Calculated properties

At the r2SCAN level, CeCmO₄ [I4₁/amd, tetragonal] (temperature: 300) (remark: without scattering by spins) shows a lattice thermal conductivity in its best direction at 300 K by the Boltzmann equation in r2SCAN of 10.50 W/(m K), a mean lattice thermal conductivity with one isotope of each element at 300 K by the Boltzmann equation in r2SCAN of 10.19 W/(m K), a lattice thermal conductivity along a at 300 K by the Boltzmann equation in r2SCAN of 10.03 W/(m K), a lattice thermal conductivity along b at 300 K by the Boltzmann equation in r2SCAN of 10.03 W/(m K) and a lattice thermal conductivity along c at 300 K by the Boltzmann equation in r2SCAN of 10.50 W/(m K).
At the r²SCAN+rVV10 level, Be₃SiSb₂Te₂ [P4̄m2, tetragonal] (temperature: 300) shows a lattice thermal conductivity in its best direction at 300 K by the Boltzmann equation in r2SCAN of 64.84 W/(m K), a mean lattice thermal conductivity with one isotope of each element at 300 K by the Boltzmann equation in r2SCAN of 78.46 W/(m K), a share of the heat-carrying phonons' scattering that is by four-phonon collisions at 300 K by the Boltzmann equation in r2SCAN of 11.4 %, a free path beyond which half of the heat is carried at 300 K by the Boltzmann equation in r2SCAN of 168.6 nm, a lattice thermal conductivity along a at 300 K by the Boltzmann equation in r2SCAN of 64.84 W/(m K) and a lattice thermal conductivity along b at 300 K by the Boltzmann equation in r2SCAN of 64.84 W/(m K).
According to r2SCAN, ZnTeO₄ [Cmmm, orthorhombic] (temperature: 300) has a lattice thermal conductivity in its best direction at 300 K by the Boltzmann equation in r2SCAN of 22.74 W/(m K), a mean lattice thermal conductivity with one isotope of each element at 300 K by the Boltzmann equation in r2SCAN of 14.91 W/(m K), a share of the heat-carrying phonons' scattering that is by four-phonon collisions at 300 K by the Boltzmann equation in r2SCAN of 18.7 %, a free path beyond which half of the heat is carried at 300 K by the Boltzmann equation in r2SCAN of 35.6 nm, a lattice thermal conductivity along a at 300 K by the Boltzmann equation in r2SCAN of 16.20 W/(m K) and a lattice thermal conductivity along b at 300 K by the Boltzmann equation in r2SCAN of 4.97 W/(m K).
At the r2SCAN level, ZnBeTe₂ [P4̄m2, tetragonal] (temperature: 300, grain: 20) shows a lattice thermal conductivity in its best direction at 300 K by the Boltzmann equation in r2SCAN of 21.29 W/(m K), a mean lattice thermal conductivity with one isotope of each element at 300 K by the Boltzmann equation in r2SCAN of 22.03 W/(m K), a share of the heat-carrying phonons' scattering that is by four-phonon collisions at 300 K by the Boltzmann equation in r2SCAN of 10.9 %, a free path beyond which half of the heat is carried at 300 K by the Boltzmann equation in r2SCAN of 109.6 nm, a lattice thermal conductivity along a at 300 K by the Boltzmann equation in r2SCAN of 21.29 W/(m K) and a lattice thermal conductivity along b at 300 K by the Boltzmann equation in r2SCAN of 21.29 W/(m K).
At the r2SCAN level, MgZnO₂ [P4̄m2, tetragonal] (temperature: 300) shows a lattice thermal conductivity in its best direction at 300 K by the Boltzmann equation in r2SCAN of 47.18 W/(m K), a mean lattice thermal conductivity with one isotope of each element at 300 K by the Boltzmann equation in r2SCAN of 46.48 W/(m K), a share of the heat-carrying phonons' scattering that is by four-phonon collisions at 300 K by the Boltzmann equation in r2SCAN of 5.7 %, a free path beyond which half of the heat is carried at 300 K by the Boltzmann equation in r2SCAN of 90.6 nm, a lattice thermal conductivity along a at 300 K by the Boltzmann equation in r2SCAN of 47.18 W/(m K) and a lattice thermal conductivity along b at 300 K by the Boltzmann equation in r2SCAN of 47.18 W/(m K).
At the r2SCAN level, CuAlS₂ [P4̄m2, tetragonal] (temperature: 300) shows a lattice thermal conductivity in its best direction at 300 K by the Boltzmann equation in r2SCAN of 12.12 W/(m K), a mean lattice thermal conductivity with one isotope of each element at 300 K by the Boltzmann equation in r2SCAN of 10.97 W/(m K), a share of the heat-carrying phonons' scattering that is by four-phonon collisions at 300 K by the Boltzmann equation in r2SCAN of 15.7 %, a free path beyond which half of the heat is carried at 300 K by the Boltzmann equation in r2SCAN of 194.3 nm, a lattice thermal conductivity along a at 300 K by the Boltzmann equation in r2SCAN of 12.12 W/(m K) and a lattice thermal conductivity along b at 300 K by the Boltzmann equation in r2SCAN of 12.12 W/(m K).
At the r2SCAN level, K₂LiAsO₄ [P2₁/c, monoclinic] (temperature: 300) shows a lattice thermal conductivity in its best direction at 300 K by the Boltzmann equation in r2SCAN of 0.95 W/(m K), a mean lattice thermal conductivity with one isotope of each element at 300 K by the Boltzmann equation in r2SCAN of 0.87 W/(m K), a share of the heat-carrying phonons' scattering that is by four-phonon collisions at 300 K by the Boltzmann equation in r2SCAN of 22.0 %, a free path beyond which half of the heat is carried at 300 K by the Boltzmann equation in r2SCAN of 4.0 nm, a lattice thermal conductivity along a at 300 K by the Boltzmann equation in r2SCAN of 0.94 W/(m K) and a lattice thermal conductivity along b at 300 K by the Boltzmann equation in r2SCAN of 0.92 W/(m K).
According to r2SCAN, Cs₄Hg₃Zn₃Ge₂Se₁₂ [C2/c, monoclinic] has a lattice thermal conductivity in its best direction at 300 K by the Boltzmann equation in r2SCAN of 0.33 W/(m K).
At the r2SCAN level, Cs₂SnBr₂Cl₄ [I4/mmm, tetragonal] (temperature: 300) shows a lattice thermal conductivity in its best direction at 300 K by the Boltzmann equation in r2SCAN of 0.41 W/(m K), a mean lattice thermal conductivity with one isotope of each element at 300 K by the Boltzmann equation in r2SCAN of 0.39 W/(m K), a share of the heat-carrying phonons' scattering that is by four-phonon collisions at 300 K by the Boltzmann equation in r2SCAN of 28.5 %, a free path beyond which half of the heat is carried at 300 K by the Boltzmann equation in r2SCAN of 6.3 nm, a lattice thermal conductivity along a at 300 K by the Boltzmann equation in r2SCAN of 0.41 W/(m K) and a lattice thermal conductivity along b at 300 K by the Boltzmann equation in r2SCAN of 0.41 W/(m K).
At the r²SCAN+rVV10 level, Ag₂AuTaTe₄ [P4̄2m, tetragonal] (temperature: 300) shows a lattice thermal conductivity in its best direction at 300 K by the Boltzmann equation in r2SCAN of 2.67 W/(m K), a mean lattice thermal conductivity with one isotope of each element at 300 K by the Boltzmann equation in r2SCAN of 2.22 W/(m K), a share of the heat-carrying phonons' scattering that is by four-phonon collisions at 300 K by the Boltzmann equation in r2SCAN of 27.9 %, a free path beyond which half of the heat is carried at 300 K by the Boltzmann equation in r2SCAN of 93.3 nm, a lattice thermal conductivity along a at 300 K by the Boltzmann equation in r2SCAN of 1.99 W/(m K) and a lattice thermal conductivity along b at 300 K by the Boltzmann equation in r2SCAN of 1.99 W/(m K).
At the r2SCAN level, Pd2SeI2 [P41212] (temperature: 300) shows a lattice thermal conductivity in its best direction at 300 K by the Boltzmann equation in r2SCAN of 0.72 W/(m K), a mean lattice thermal conductivity with one isotope of each element at 300 K by the Boltzmann equation in r2SCAN of 0.68 W/(m K), a share of the heat-carrying phonons' scattering that is by four-phonon collisions at 300 K by the Boltzmann equation in r2SCAN of 31.7 %, a free path beyond which half of the heat is carried at 300 K by the Boltzmann equation in r2SCAN of 3.6 nm, a lattice thermal conductivity along a at 300 K by the Boltzmann equation in r2SCAN of 0.63 W/(m K) and a lattice thermal conductivity along b at 300 K by the Boltzmann equation in r2SCAN of 0.63 W/(m K).
In the lab, AlSb (F-43m) shows a thermal conductivity of 0.57 W/(cm K), or 57 W/(m K) (cubic, 300 K). According to r²SCAN+rVV10, AlSb [F-43m] (temperature: 300) has a lattice thermal conductivity in its best direction at 300 K by the Boltzmann equation in r2SCAN of 56.14 W/(m K), a mean lattice thermal conductivity with one isotope of each element at 300 K by the Boltzmann equation in r2SCAN of 58.54 W/(m K), a share of the heat-carrying phonons' scattering that is by four-phonon collisions at 300 K by the Boltzmann equation in r2SCAN of 21.3 %, a free path beyond which half of the heat is carried at 300 K by the Boltzmann equation in r2SCAN of 321.6 nm, a lattice thermal conductivity along a at 300 K by the Boltzmann equation in r2SCAN of 56.14 W/(m K) and a lattice thermal conductivity along b at 300 K by the Boltzmann equation in r2SCAN of 56.14 W/(m K).
According to r2SCAN, Al₂SeO₆ [P3̄1m, trigonal] has a lattice thermal conductivity in its best direction at 300 K by the Boltzmann equation in r2SCAN of 43.04 W/(m K).
At the r2SCAN level, CdZnSb2 [Pca21] shows a lattice thermal conductivity in its best direction at 300 K by the Boltzmann equation in r2SCAN of 1.53 W/(m K), a mean lattice thermal conductivity with one isotope of each element at 300 K by the Boltzmann equation in r2SCAN of 1.43 W/(m K), a share of the heat-carrying phonons' scattering that is by four-phonon collisions at 300 K by the Boltzmann equation in r2SCAN of 12.1 %, a free path beyond which half of the heat is carried at 300 K by the Boltzmann equation in r2SCAN of 87.1 nm, a lattice thermal conductivity along a at 300 K by the Boltzmann equation in r2SCAN of 1.53 W/(m K) and a lattice thermal conductivity along b at 300 K by the Boltzmann equation in r2SCAN of 1.46 W/(m K).
According to r²SCAN+rVV10, Cs2Tl2PdSn2Te9 [Fmmm] (temperature: 300) has a lattice thermal conductivity in its best direction at 300 K by the Boltzmann equation in r2SCAN of 0.47 W/(m K), a mean lattice thermal conductivity with one isotope of each element at 300 K by the Boltzmann equation in r2SCAN of 0.35 W/(m K), a share of the heat-carrying phonons' scattering that is by four-phonon collisions at 300 K by the Boltzmann equation in r2SCAN of 21.4 %, a free path beyond which half of the heat is carried at 300 K by the Boltzmann equation in r2SCAN of 2.9 nm, a lattice thermal conductivity along a at 300 K by the Boltzmann equation in r2SCAN of 0.27 W/(m K) and a lattice thermal conductivity along b at 300 K by the Boltzmann equation in r2SCAN of 0.30 W/(m K).
According to r2SCAN, Lu2HfO5 [Cmcm] (temperature: 300) has a lattice thermal conductivity in its best direction at 300 K by the Boltzmann equation in r2SCAN of 14.86 W/(m K), a mean lattice thermal conductivity with one isotope of each element at 300 K by the Boltzmann equation in r2SCAN of 12.18 W/(m K), a share of the heat-carrying phonons' scattering that is by four-phonon collisions at 300 K by the Boltzmann equation in r2SCAN of 5.6 %, a free path beyond which half of the heat is carried at 300 K by the Boltzmann equation in r2SCAN of 66.5 nm, a lattice thermal conductivity along a at 300 K by the Boltzmann equation in r2SCAN of 12.79 W/(m K) and a lattice thermal conductivity along b at 300 K by the Boltzmann equation in r2SCAN of 8.85 W/(m K).
According to r2SCAN, La₂Si₂P₅H [P2₁, monoclinic] (temperature: 300) has a lattice thermal conductivity in its best direction at 300 K by the Boltzmann equation in r2SCAN of 8.34 W/(m K), a mean lattice thermal conductivity with one isotope of each element at 300 K by the Boltzmann equation in r2SCAN of 5.71 W/(m K), a share of the heat-carrying phonons' scattering that is by four-phonon collisions at 300 K by the Boltzmann equation in r2SCAN of 3.7 %, a free path beyond which half of the heat is carried at 300 K by the Boltzmann equation in r2SCAN of 51.9 nm, a lattice thermal conductivity along a at 300 K by the Boltzmann equation in r2SCAN of 5.76 W/(m K) and a lattice thermal conductivity along b at 300 K by the Boltzmann equation in r2SCAN of 8.34 W/(m K).
At the r2SCAN level, ReRhSi₃ [Pbcn, orthorhombic] (temperature: 300) shows a lattice thermal conductivity in its best direction at 300 K by the Boltzmann equation in r2SCAN of 7.01 W/(m K), a mean lattice thermal conductivity with one isotope of each element at 300 K by the Boltzmann equation in r2SCAN of 6.22 W/(m K), a share of the heat-carrying phonons' scattering that is by four-phonon collisions at 300 K by the Boltzmann equation in r2SCAN of 7.0 %, a free path beyond which half of the heat is carried at 300 K by the Boltzmann equation in r2SCAN of 49.9 nm, a lattice thermal conductivity along a at 300 K by the Boltzmann equation in r2SCAN of 6.05 W/(m K) and a lattice thermal conductivity along b at 300 K by the Boltzmann equation in r2SCAN of 5.54 W/(m K).
At the r2SCAN level, braggite (PdPt₃S₄) (temperature: 300) shows a lattice thermal conductivity in its best direction at 300 K by the Boltzmann equation in r2SCAN of 28.31 W/(m K), a mean lattice thermal conductivity with one isotope of each element at 300 K by the Boltzmann equation in r2SCAN of 29.30 W/(m K), a share of the heat-carrying phonons' scattering that is by four-phonon collisions at 300 K by the Boltzmann equation in r2SCAN of 14.4 %, a free path beyond which half of the heat is carried at 300 K by the Boltzmann equation in r2SCAN of 170.6 nm, a lattice thermal conductivity along a at 300 K by the Boltzmann equation in r2SCAN of 28.31 W/(m K) and a lattice thermal conductivity along b at 300 K by the Boltzmann equation in r2SCAN of 28.31 W/(m K).
According to r²SCAN+rVV10, V₂O₅ [C2/m, monoclinic] has a lattice thermal conductivity in its best direction at 300 K by the Boltzmann equation in r2SCAN of 11.76 W/(m K).
According to r2SCAN, Rb₂ZnAlAs₂Br [Cmme, orthorhombic] has a lattice thermal conductivity in its best direction at 300 K by the Boltzmann equation in r2SCAN of 1.58 W/(m K).
At the r2SCAN level, Zn2Sc2O5 [R3m] shows a lattice thermal conductivity in its best direction at 300 K by the Boltzmann equation in r2SCAN of 11.86 W/(m K).
According to r²SCAN+rVV10, ZnSb₂ [P4₁2₁2, tetragonal] (temperature: 300) has a lattice thermal conductivity in its best direction at 300 K by the Boltzmann equation in r2SCAN of 6.89 W/(m K), a mean lattice thermal conductivity with one isotope of each element at 300 K by the Boltzmann equation in r2SCAN of 6.35 W/(m K), a share of the heat-carrying phonons' scattering that is by four-phonon collisions at 300 K by the Boltzmann equation in r2SCAN of 9.1 %, a free path beyond which half of the heat is carried at 300 K by the Boltzmann equation in r2SCAN of 186.6 nm, a lattice thermal conductivity along a at 300 K by the Boltzmann equation in r2SCAN of 6.89 W/(m K) and a lattice thermal conductivity along b at 300 K by the Boltzmann equation in r2SCAN of 6.89 W/(m K).
At the r2SCAN level, PdGeO₄ [P2/m, monoclinic] (temperature: 300) shows a lattice thermal conductivity in its best direction at 300 K by the Boltzmann equation in r2SCAN of 46.72 W/(m K), a mean lattice thermal conductivity with one isotope of each element at 300 K by the Boltzmann equation in r2SCAN of 35.46 W/(m K), a share of the heat-carrying phonons' scattering that is by four-phonon collisions at 300 K by the Boltzmann equation in r2SCAN of 7.9 %, a free path beyond which half of the heat is carried at 300 K by the Boltzmann equation in r2SCAN of 59.1 nm, a lattice thermal conductivity along a at 300 K by the Boltzmann equation in r2SCAN of 25.81 W/(m K) and a lattice thermal conductivity along b at 300 K by the Boltzmann equation in r2SCAN of 46.72 W/(m K).